| formula | symmetry | functional | remark | result |
|---|---|---|---|---|
| MoO2Br2 | Cc | r2SCAN+rVV10 | or more | maximum directional electron effective mass 50 mₑ |
| Tl2FeBrF4 | P4/mmm | r2SCAN meta-GGA | or more | maximum directional electron effective mass 50 mₑ; hole effective mass in the heaviest direction 50 mₑ |